Calculated properties

crystal & space group & functional & remark & highest-frequency Γ mode without LO–TO splitting [cm⁻¹] \\
\hline
TiRhSi & P6$_{3}$/mmc & HSE06 & without LO-TO splitting & 351 \\
Li$_{2}$CaCl$_{2}$Br$_{2}$ & Cmmm & PET-MAD-S 1.6 (machine-learned potential) & without LO-TO splitting & 310 \\